DFT results

At the PBEsol+SOC level, FeCo₂Pt₂Pd₃ (#107) ((1,1) superlattice) shows a density of electronic states g(E) within roughly 0.4 eV on either side of the Fermi level of 0.994 states/eV per atom, a highest spin magnetic moment among all atomic sites of 2.938 μB and a largest orbital moment magnitude on any atom of 0.091 μB.
According to DFT-HSE06, Ba₂CuAgSb₂ (#164) ((2,2) superlattice) has a CBM effective mass of 0.29 m_e.
According to B3LYP, ordered Ba₀.₅Sr₀.₅C₂ (#8) ((1,1) superlattice) has a computed Eg of 3.98 eV.
According to PET-OMat-S (machine-learned potential), Zn₂CrWN₄ (#156) ((1,1) superlattice) has a G_VRH of 104.1 GPa, a Hill-averaged Young's modulus of 267.8 GPa, a highest zone-center phonon frequency of the computed cell of 840.7 cm-1, a νH of 0.286, a polycrystalline longitudinal sound velocity of 6.336 km s⁻¹ and a transverse elastic wave velocity in the polycrystal of 3.471 km s⁻¹.